First-principles data

| Crystal | System | Method | Remark | Ead (negative values indicate attraction to the surface) [eV] |
|---|---|---|---|---|
| HCOOH adsorbate on a hydroxylated monoclinic HfO₂(1̄11) surface with terminal and bridging OH coverages of 2.3 and 2.3 per nm², respectively | coverage 0.76 per nm², intact | HSE06-D3//r2SCAN+rVV10 | not checked against measurements; at best metastable, as a reacted form is lower in r2SCAN+rVV10 | -1.39 |